First-principles data

[r²SCAN] GaN:Mg,Hf (8.33 and 8.33 cat%, respectively), layered hexagonal structure with the layers fixed flat, wz (0001) in-plane lattice, ε∥ = +2%, 1 SQS, Ga40Mg4Hf4N48 (remark: not checked against measurements): energy above the wurtzite film = 345.7 meV per formula unit
[HSE06 on r2SCAN+rVV10 geometries] AlN:Ca,Ti (16.7 and 16.7 cat%, respectively), layered hexagonal structure with the layers fixed flat, wz (0001) in-plane lattice, ε∥ = 0%, 1 SQS, Al32Ca8Ti8N48 (remark: not checked against measurements): energy above the wurtzite film = 336.9 meV per formula unit
[HSE06 on r2SCAN+rVV10 geometries] planar-constrained hexagonal h-Al0.75Sc0.25N doped with Hf on 6.25% of cation sites and charge-balanced by 2.08% cation vacancies, wz (0001) in-plane lattice, ε∥ = 0%, 1 SQS, Al32Sc12Hf3N48 (remark: not checked against measurements): energy above the wurtzite film = 196.5 meV per formula unit
[PBEsol] layered hexagonal (held flat) ZnO with Ca on 25% of the cation sites, clamped to the wurtzite phase's (0001) plane at +3% biaxial strain, one quasi-random Zn36Ca12O48 cell (remark: not checked against measurements): energy above the wurtzite film = 72.1 meV per formula unit
[r2SCAN+rVV10] GaN:In (8.33 cat%), layered hexagonal structure with the layers fixed flat, wz (0001) in-plane lattice, ε∥ = +3%, 1 SQS, Ga44In4N48 (remark: not checked against measurements): energy above the wurtzite film = 425.3 meV per formula unit
[HSE06 on r2SCAN+rVV10 geometries] AlN:Zn,Si (16.7 and 16.7 cat%, respectively), layered hexagonal structure with the layers fixed flat, wz (0001) in-plane lattice, ε∥ = -2%, 1 SQS, Al32Zn8Si8N48 (remark: not checked against measurements): energy above the wurtzite film = 632.2 meV per formula unit
[r2SCAN+rVV10] GaN:Mg,Ti (16.7 and 16.7 cat%, respectively), layered hexagonal structure with the layers fixed flat, wz (0001) in-plane lattice, ε∥ = -2%, 1 SQS, Ga32Mg8Ti8N48 (remark: not checked against measurements): energy above the wurtzite film = 497.3 meV per formula unit
[HSE06 on r2SCAN+rVV10 geometries] AlN:Zn,Hf (16.7 and 16.7 cat%, respectively), layered hexagonal structure with the layers fixed flat, wz (0001) in-plane lattice, ε∥ = 0%, 1 SQS, Al32Zn8Hf8N48 (remark: not checked against measurements): energy above the wurtzite film = 321.4 meV per formula unit
[LDA] AlN:Zn,Ti (16.7 and 16.7 cat%, respectively), layered hexagonal structure with the layers fixed flat, wz (0001) in-plane lattice, ε∥ = +1%, 1 SQS, Al32Zn8Ti8N48 (remark: not checked against measurements): energy above the wurtzite film = 228.2 meV per formula unit
[HSE06 on r2SCAN+rVV10 geometries] layered hexagonal (held flat) GaN with Ca on 16.7% of the cation sites and Zr on 16.7% of the cation sites, clamped to the wurtzite phase's (0001) plane at -2% biaxial strain, one quasi-random Ga32Ca8Zr8N48 cell (remark: not checked against measurements): energy above the wurtzite film = 403.5 meV per formula unit
[r²SCAN] ZnO:Cd (8.33 cat%), layered hexagonal structure with the layers fixed flat, wz (0001) in-plane lattice, ε∥ = +3%, 1 SQS, Zn44Cd4O48 (remark: not checked against measurements): energy above the wurtzite film = 112.0 meV per formula unit
[r2SCAN+rVV10] GaN:Gd (33.3 cat%), layered hexagonal structure with the layers fixed flat, wz (0001) in-plane lattice, ε∥ = 0%, 1 SQS, Ga32Gd16N48 (remark: not checked against measurements): energy above the wurtzite film = 354.1 meV per formula unit
[r²SCAN] layered hexagonal (held flat) AlN with Ca on 8.33% of the cation sites and Zr on 8.33% of the cation sites, clamped to the wurtzite phase's (0001) plane at -1% biaxial strain, one quasi-random Al40Ca4Zr4N48 cell (remark: not checked against measurements): energy above the wurtzite film = 436.1 meV per formula unit
[PBEsol] AlN:Y (8.33 cat%), layered hexagonal structure with the layers fixed flat, wz (0001) in-plane lattice, ε∥ = 0%, 1 SQS, Al44Y4N48 (remark: not checked against measurements): energy above the wurtzite film = 366.5 meV per formula unit
[PBEsol] AlN:Zn,Hf (8.33 and 8.33 cat%, respectively), layered hexagonal structure with the layers fixed flat, wz (0001) in-plane lattice, ε∥ = +2%, 1 SQS, Al40Zn4Hf4N48 (remark: not checked against measurements): energy above the wurtzite film = 197.1 meV per formula unit